Computed values

[DFT-HSE06] Y4Ni3Ga (Pmm2): calculated energy band gap = 0.00 eV
[DFT-HSE06] CaRuCoSi2 (I-4m2, tetragonal), (100) surface plane, 10.0 Å film: E_vac − EF = 4.15 eV
[DFT-r2SCAN] Y8Ni (P-62m, hexagonal), neutral Ni interstitial, 27-atom cell: density of states N(E) averaged over approximately EF ± 0.4 eV = 1.165 states/eV per atom
[sX-LDA] BeZn4S5 (I-4m2, tetragonal), (100) surface plane, 5.6 Å film: calculated energy band gap = 2.78 eV
[DFT-PBEsol] TiTaMoRh (F-43m, cubic): atomic volume = 15.3 A^3/atom
[DFT-r2SCAN] TiW4 (I4/m, tetragonal), (110) surface plane, 19.9 Å film: E_vac − EF = 4.07 eV
[BLYP] MnPd4Pt (C2/m, monoclinic) (remark: not the ground state; doubtful: it includes the strain energy of another functional's geometry): mixing enthalpy with respect to C2/m MnPt5 and C2/m MnPd5 = -15.89 meV atom⁻¹
[PET-MAD-S 1.6 (machine-learned potential)] ordered Ba0.5Sr0.5Po (P4/mmm, tetragonal): atomic volume = 42.8 A^3/atom
[r2SCAN+D3(BJ)-ATM] Sr2CaI6, neutral Sr monovacancy in a sheet, 45-atom cell: net μ_spin per cell = 2 Bohr magnetons, largest atomic spin magnetic moment = 0.432 Bohr magnetons
[DFT-HSE06] Ga4AlN2P3 (R3m, rhombohedral), (11-20) surface plane, 3.6 Å film: E_vac − E_VBM = 6.33 eV
[PBEsol+U+SOC] ErTiGe, slab model of the (001) surface, about 8 Å thick, with Y for the outermost Er: E_vac − EF = 2.84 eV
[DFT-HSE06] MgSc4In3 (Pmma, orthorhombic), neutral In monovacancy (site 3 of 3), 32-atom cell: density of states N(E) averaged over approximately EF ± 0.4 eV = 0.608 states/eV per atom
[DFT-PBEsol] Ta6OsRu (P4/mmm): reflectance at 589 nm = 54.44 %, real refractive index (589 nm) = 3.209, real refractive index (193 nm) = 1.515
[optPBE-vdW] YSc3Al4N8 (Cm, monoclinic): calculated maximum bandgap in the neighbourhood of the Fermi energy = 1.020 eV, calculated energy gap between occupied and unoccupied states = 1.020 eV
[HLE16] MgZnSSe (P63mc, hexagonal), (10-10) surface plane, 3.5 Å film: CBM depth below vacuum = 3.38 eV
[DFT-r2SCAN] NbMo15 (Pm-3m, cubic), neutral interstitial B, 32-atom cell: density of states N(E) averaged over approximately EF ± 0.4 eV = 0.597 states/eV per atom
[HSE06+SOC] ScAl2N3 (P3m1, trigonal), neutral Sc monovacancy (site 2 of 2), 48-atom cell: calculated maximum bandgap in the neighbourhood of the Fermi energy = 1.327 eV, calculated energy gap between occupied and unoccupied states = 0.874 eV, largest atomic spin magnetic moment = 0.534 Bohr magnetons, maximum on-site orbital magnetic moment (absolute value) = 0.000 Bohr magnetons
[MACE-MPA-0 (machine-learned potential)] PtCu2Al (F-43m, cubic): ΔEf = -0.47 eV per atom
[r2SCAN+D3(BJ)] W3VSe8 (P-6m2), I substituting for Se (site 3 of 4), 1 in 24 (remark: doubtful: it includes the strain energy of another functional's geometry): substitution energy = 1.73 eV
[HSE12] MgHfTi2O7 (C2, monoclinic), Se incorporated on the O sublattice (site 1 of 4), 1 in 21: calculated maximum bandgap in the neighbourhood of the Fermi energy = 4.328 eV, calculated energy gap between occupied and unoccupied states = 4.328 eV
[DFT-PBEsol] CoCuAl3 (R3m), Ga substituting for Al (next to 3 Co), 1 in 21: a-axis length = 2.729 angstrom, length of lattice vector c = 31.64 angstrom, average nearest-neighbor distance at the 3-coordinate dopant site = 2.431 angstrom, relative change in mean atomic volume = 0.078 %
[DFT-PBEsol] Li2ZnGeO4 (Pmn21): min. optical phonon freq. at Γ (imag. as negative) = 92.02 cm-1
[DFT-HSE06] NaYIn2I6 (R3, rhombohedral): calculated maximum bandgap in the neighbourhood of the Fermi energy = 3.147 eV, calculated energy gap between occupied and unoccupied states = 3.147 eV
[DFT-PBEsol] CdIn2Se4 (Fmm2), Sc substituting for In (site 2 of 2), 1 in 8 (remark: doubtful: it relaxed to a cell whose proportions differ from the given one's by over 8%): calculated maximum bandgap in the neighbourhood of the Fermi energy = 0.959 eV, calculated energy gap between occupied and unoccupied states = 0.959 eV; vs experimental value: undoped CdIn2Se4 (phase not stated): band gap 1.55 eV (298 K)